DFT results

r²SCAN predicts that the (001) facet of Ag2MgSnSe4 in P-42m has an IP of 5.39 eV.